DFT results

crystal  space group  method  cell volume per atom [Å^3/atom]
Li5Nb5W3O24  No. 146  DFT (r2SCAN)  11.4